Simulation summary

crystal, space group, system, functional, distance between Ti and its nearest neighbor As in the +1 charge state [Å], "off-center distance of the Ti dopant, charge state +1 [Å]", distance between Ti and its nearest neighbor As in the 0 charge state [Å], "off-center distance of the Ti dopant, charge state 0 [Å]", distance between Ti and its nearest neighbor As in the -1 charge state [Å], "off-center distance of the Ti dopant, charge state -1 [Å]"
ordered Ga0.875Al0.125As, "F-43m, No. 216", "Ti replacing Al (Ti(Al)), chemically ordered alloy", r2SCAN, 2.49, 0.05, 2.51, 0.04, 2.51, 0.01